ZrN (Fm-3m), Br migration by the interstitial mechanism, at rest Br takes a site of N and pushes that atom out, at the highest saddle for diffusion in three dimensions, Br next to 4 N and 4 Zr, host N displaced off the lattice sites | r²SCAN | shortest bromine-nitrogen distance: 2.30 Å | shortest bromine-zirconium distance: 2.36 Å | distance from Br to the nearest ideal N lattice site (vacant): 1.45 Å | site-to-site distance d for the Br jump: 1.63 Å